Calculated properties

| crystal | space group | method | colour parameter L* | CIE 1976 a* coordinate | colour coordinate b* | metric chroma C*ab |
|---|---|---|---|---|---|---|
| GaIrRh6 | P4/mmm | r2SCAN meta-GGA | 90 | 0.00 | 5 | 5 |
| Zn2ZrMg | P4/mmm | r2SCAN meta-GGA | 75 | 2 | -4 | 5 |
| PdFe4Ta | F-43m | r2SCAN meta-GGA | 82 | -3 | 6 | 7 |
| AgPt3Ca2Si4 | P-4m2 | r2SCAN meta-GGA | 82 | 0.00 | 12 | 12 |
| MnCr2Si | Immm | r2SCAN meta-GGA | 80 | 0.00 | 0.00 | 0.00 |
| RhTh2B10 | Pbam | r2SCAN meta-GGA | 67 | 6 | 2 | 7 |
| FeCo2Zn | P4/mmm | r2SCAN meta-GGA | 82 | 1 | -5 | 5 |
| La3Ga5 | Cmcm | r2SCAN meta-GGA | 78 | 0.00 | 4 | 4 |
| PtPd6Sc2 | Fmmm | r2SCAN meta-GGA | 80 | -2 | 2 | 3 |
| HfNi15Sn4 | P4/mmm | r2SCAN meta-GGA | 83 | 1 | 13 | 13 |
| SnBaTe2F | P4/nmm | r2SCAN+rVV10 | 71 | -7 | -8 | 11 |
| SnLa3N2 | Pmmn | r2SCAN+rVV10 | 68 | 0.00 | 1 | 1 |
| Mn2CrV | Fm-3m | r2SCAN meta-GGA | 77 | -2 | 3 | 3 |
| Zn16AgY2 | R3m | r2SCAN meta-GGA | 81 | 0.00 | -6 | 6 |
| PdCu5 | Amm2 | r2SCAN meta-GGA | 84 | 2 | 4 | 5 |
| SnRh3B | I4/mcm | r2SCAN meta-GGA | 76 | 2 | 5 | 6 |
| GaCo4Ti5 | P4/mmm | r2SCAN meta-GGA | 76 | 0.00 | -3 | 3 |
| LiRuIn2 | Fm-3m | r2SCAN meta-GGA | 78 | 4 | 2 | 4 |
| Sr2Pd4Bi3Sb | P-4m2 | r2SCAN+rVV10 | 73 | 14 | 17 | 22 |
| RuNb14Ta | P4/mmm | r2SCAN meta-GGA | 82 | 0.00 | 2 | 2 |
| Au8Mg2Sb | C2/m | r2SCAN meta-GGA | 88 | 0.00 | 5 | 5 |
| Al3Ga8Ca3 | Immm | r2SCAN meta-GGA | 84 | 0.00 | -2 | 2 |
| Zn6RuMg5 | Cmmm | r2SCAN meta-GGA | 85 | 2 | 0.00 | 2 |
| FeCo2Si | Fm-3m | r2SCAN meta-GGA | 82 | -9 | 0.00 | 9 |